Within MACE-MPA-0 (machine-learned potential), CdScGaSe2Te2 (C2) (remark: without LO-TO splitting) is found to have a highest Γ-point phonon frequency of 237 1/cm.